DFT results

pristine Cu(111) against a methylated amorphous SiO2 model of SiOCH bearing 2.8 Si-CH3 and 1.4 OH groups per nm², initial uptake of tetraisopropoxohafnium with no inhibitor, precursor at 10 Pa | transition-state theory on rev-vdW-DF2//r2SCAN+rVV10 (no better than guessing on published processes) (remark: this method missed its lab check on sticking probabilities; first steps on ideal surfaces, not a film's selectivity; one patch of a glass that a learned potential made; the limits are for a further step that takes 1 s or no time; the slab may have a lower form; this approach missed its lab check on selectivity; uptake on Cu(111) may be too high) | lower bound on the base-10 logarithm of the uptake rate on Cu(111) relative to SiOCH at 150 °C -2.8 | lower bound on the base-10 logarithm of the uptake rate on Cu(111) relative to SiOCH at 250 °C -3.7 | lower bound on the base-10 logarithm of the uptake rate on Cu(111) relative to SiOCH at 350 °C -3.5 | upper limit of the log10 uptake-rate ratio Cu(111)/SiOCH at 150 °C 0.0 | upper limit of the log10 uptake-rate ratio Cu(111)/SiOCH at 250 °C -0.6 | upper limit of the log10 uptake-rate ratio Cu(111)/SiOCH at 350 °C -0.8